First-principles data

HSE06 run on rock salt CZr, Br-for-C substitution (BrC), substitution level 1/16 finished: ΔE_sub = 1.6 eV
r²SCAN-L run on Mo6V (R-3m, rhombohedral), neutral vanadium antisite on the Mo site (next to 8 Mo), 28 atoms per supercell finished: DOS within ~0.4 eV of EF = 0.566 states/eV per atom